When the (110) surface plane of NaCdAs (F-43m) (t_film = 13.8 Å) is calculated with r2SCAN, the electron affinity (EA) is 3.31 eV.
When a nanosheet of hafnium(IV) sulfide (HfS2) (R-3m) (4 ML) is calculated with r²SCAN+rVV10, the electron affinity (EA) is 5.23 eV.
When the (010) surface plane of potassium cyanide (KCN) (Cc) (t_film = 8.7 Å) is calculated with r2SCAN, the electron affinity (EA) is 0.66 eV.
When the (110) surface plane of Zn2PAt (I-42d) (t_film = 8.5 Å) is calculated with PBEsol, the electron affinity (EA) is 3.64 eV.